Simulation summary

trigonal PtHgS2 in P3m1 | HSE06 (remark: doubtful: it relaxed to a cell whose proportions differ from the given one's by over 8%) | theoretical direct band gap: 1.357 eV | hole effective mass (harmonic mean over directions): 0.470 m0